We ran DFT (r2SCAN) on Fe6ZnSi (space group P4/mmm) and found that its DOS within ~0.2 eV of EF is 0.532 states/eV per atom, its spin polarisation near the Fermi level is -31.03 % and its maximum atom-resolved spin moment is 2.643 μ_B.

When NbScV4 (space group F-43m, No. 216) is calculated with HSE12 (remark: doubtful: the average over energy may be far from the value at the Fermi level itself, and can even change the other way), the DOS within ~0.2 eV of EF is 1.105 states/eV per atom.

When AlCoPtTi (space group I-4m2, No. 119) is calculated with r²SCAN-L (remark: doubtful: the average over energy may be far from the value at the Fermi level itself, and can even change the other way), the DOS within ~0.2 eV of EF is 0.429 states/eV per atom.

We ran optB88-vdW on Zr2MoRu (space group Fm-3m) and found that its DOS within ~0.2 eV of EF is 1.083 states/eV per atom and its ⟨vF⟩ is 4.486 10⁵ m/s.

We ran DFT (LDA) on C4NbSi2Ta (space group P3m1, No. 156) (-1.5% (10-10) biaxial strain) and found that its DOS within ~0.2 eV of EF is 0.352 states/eV per atom, its strain energy per atom is 7.423 meV atom⁻¹ and its average in-plane stress (tensile positive) is -6.951 GPa.

When Sc2Si2Zn (space group P4/mbm, No. 127) is calculated with DFT (r2SCAN), the DOS within ~0.2 eV of EF is 0.258 states/eV per atom.

We ran DFT-PBEsol on SeV (space group P-6m2, No. 187) and found that its DOS within ~0.2 eV of EF is 0.865 states/eV per atom, its ⟨vF⟩ is 3.072 10⁵ m/s, its G_Hill is 100.3 GPa, its Young's modulus (Voigt–Reuss–Hill average) is 246.5 GPa, its single-crystal elastic constant C11 is 245.8 GPa and its single-crystal elastic constant C12 is 81.00 GPa.

We ran DFT-PBEsol on AlInPSb (space group R3m, No. 160) (-3.6% (0001) biaxial strain, out-of-plane dimension fixed) and found that its DOS within ~0.2 eV of EF is 0.163 states/eV per atom, its ⟨vF⟩ is 4.328 10⁵ m/s, its strain energy per atom is 29.17 meV atom⁻¹ and its average in-plane stress (tensile positive) is -4.908 GPa.